| formula | space group | theory | result |
|---|---|---|---|
| C4Hf2TaV3 | C2 | r2SCAN | density 9.812 g/cm³; mean distance to the nearest neighbour 2.083 Å; lattice constant a 5.149 Å; lattice constant b 9.777 Å; lattice constant c 5.149 Å; β of the conventional cell 105.3 ° |
| Mg2S3TeZn2 | Cm | HSE06 | computed smallest direct gap 2.159 eV |